Calculated properties

| Formula | Case | Functional | Remark | Result |
|---|---|---|---|---|
| the aqueous cleavage of the Ge-H bond of GeH(GeH3)2-H (a cluster model of germanium) by H3PO4 | 3 further explicit waters, etchant at 1 mol/L, direct path with no adduct | ωB97M-V/SMD//B3LYP-D4 | this method missed its lab check | ΔG of the reactant complex vs. separated reactants (25 °C) 30.6 kJ/mol; ΔG_TS relative to the free reactants at 25 °C (Ge–O formed, Ge–H broken, 3 H transferred) 150.6 kJ/mol; relative Gibbs energy of the post-reaction complex (25 °C, separated reactants as zero) 13.0 kJ/mol |
| rupture of the Si–N linkage of Si(NHSiH3)2(OH)–NHSiH3 (a molecular model of silicon nitride) by HF and H3O⁺ acting together in water | with 3 extra water molecules treated explicitly, 1 mol L⁻¹ preassembled etchant, via an associative pathway | r2SCAN-D4/SMD//B3LYP-D4 | this method missed its lab check | ΔG of the reactant complex vs. separated reactants (25 °C) 10.3 kJ/mol; ΔG‡(TS1) relative to separated reactants (Si–F formation + 2 H transfers, 25 °C) 30.6 kJ/mol; ΔG of the first intermediate (adduct) vs. separated reactants at 25 °C -16.2 kJ/mol; Gibbs free energy of the second transition state (H transfer) relative to the separated reactants at 25 °C -19.0 kJ/mol; Gibbs free energy change from the separated reactants to the second intermediate, an adduct, at 25 °C -26.6 kJ/mol; relative Gibbs energy of TS3 (Si-N scission, 25 °C, separated reactants = 0) -6.0 kJ/mol |
| aqueous cleavage of the Si-H bond of Si(AsH2)(SiH3)(OH)-H (a cluster model of silicon with arsenic) by HF2⁻ | 1 M etchant, 3 more waters treated explicitly, associative channel | LC-ωPBE-D3(BJ)/SMD//B3LYP-D4 | this method missed its lab check | ΔG of the reactant complex vs. separated reactants (25 °C) 21.3 kJ/mol; G(TS1) − G(separated reactants) for Si–F formation at 25 °C 54.7 kJ/mol; relative Gibbs energy of the intermediate adduct (25 °C, separated reactants taken as zero) 36.9 kJ/mol; ΔG(separated reactants → TS2) for Si–H bond cleavage with transfer of H at 25 °C 64.6 kJ/mol; relative Gibbs energy of the post-reaction complex (25 °C, separated reactants as zero) -58.0 kJ/mol |
| OH⁻-induced rupture of the Si–C bond of Si(OH)3-CH2SiH3 (a molecular model of SiC or SiCO) in aqueous media | 1 further explicit water, etchant at 1 mol/L, associative path | ωB97M-V/C-PCM//B3LYP-D4 | this method missed its lab check; with so few waters the separated reactants lie too high, so the etchant seems too reactive | ΔG of the reactant complex vs. separated reactants (25 °C) -33.2 kJ/mol; activation free energy ΔG‡ from the isolated reactants to TS1 at 25 °C (H transfer with formation of the Si-O bond) 12.0 kJ/mol; relative Gibbs energy of the intermediate adduct (25 °C, separated reactants taken as zero) -10.0 kJ/mol; ΔG_TS2 relative to the free reactants (Si-C breaking with H transfer, T = 25 °C) 45.5 kJ/mol; relative Gibbs energy of the post-reaction complex (25 °C, separated reactants as zero) -108.5 kJ/mol |